DFT results

* La23 O48 Pd1 (Pm): DFT-HSE06 calculated Eg 1.4 eV